MACE-MPA-0 (machine-learned potential) run on Sc-Au-Al compound ScAuAl [P-62c], neutral Al-on-Sc antisite defect (AlSc), 36-atom cell, from the pure elements (remark: doubtful) finished: defect formation energy = 1.3 eV
DFT-HSE06 run on cesium magnesium zinc arsenide (CsMg2Zn2As3) [Pmmm], neutral interstitial As (As_i), 32-atom cell, from the pure elements (remark: doubtful: it includes the strain energy of another functional's geometry) finished: defect formation energy = 2.1 eV
rev-vdW-DF2 run on Zr2Hf3C4N [R-3m], neutral missing C atom (VC) (next to 6 Hf), 30-atom cell, from the pure elements (remark: doubtful: it includes the strain energy of another functional's geometry) finished: defect formation energy = 1.5 eV
revTPSS run on BaFe2Al9 [P6/mmm], neutral Al vacancy (10-fold site), 24-atom cell, from the pure elements (remark: doubtful: it includes the strain energy of another functional's geometry) finished: defect formation energy = 2.3 eV
MACE-MPA-0+D3(BJ) (machine-learned potential) run on In2Ga5AlP8 [P3m1], neutral Li interstitial, 48-atom cell, from the pure elements finished: defect formation energy = -0.3 eV
DFT-r2SCAN run on Zr-Mn-In compound Zr6MnIn2 [P-62m], neutral In-on-Zr antisite defect (InZr) (14-fold site), 27-atom cell, from the pure elements finished: defect formation energy = 0.0 eV
N12 run on La-Pd-Cu compound LaPd6Cu6 [C2/m], neutral N interstitial (N_i), 26-atom cell, from the pure elements (remark: doubtful: it includes the strain energy of another functional's geometry) finished: defect formation energy = 1.6 eV
DFT-HSE06 run on lanthanum tungsten oxide (La2WO6) [P21/c], neutral H interstitial (H_i), 36-atom cell, from the pure elements finished: defect formation energy = 0.6 eV
SCAN+rVV10 run on ordered AlP0.25As0.75 [I-42m], neutral Al-on-P antisite defect (AlP), 64-atom cell, from the pure elements (remark: doubtful: it includes the strain energy of another functional's geometry) finished: defect formation energy = 4.5 eV
BEEF-vdW run on Fe5Pt2Ni [Pbam], neutral Fe vacancy (site 3 of 3), 32-atom cell, from the pure elements (remark: doubtful: it includes the strain energy of another functional's geometry) finished: defect formation energy = 1.6 eV
r²SCAN+D3(BJ) run on ordered GaTe0.5Se0.5, neutral Ga-on-Te antisite defect (GaTe) in a sheet, 32-atom cell, from the pure elements (remark: doubtful: it includes the strain energy of another functional's geometry) finished: defect formation energy = 2.5 eV
DFT-r2SCAN run on Pd-Au-In compound Pd2Au3In [Fddd], neutral interstitial Au (Au_i), 36-atom cell, from the pure elements finished: defect formation energy = 3.5 eV